| Crystal | Method | Shortest distance across [Å] | Interface dipole [eV] |
|---|---|---|---|
| Pca2_1 HfO2 (100) covered by Pm-3m LaSn3 (110) | r2SCAN+rVV10 | 2.33 | -0.775 |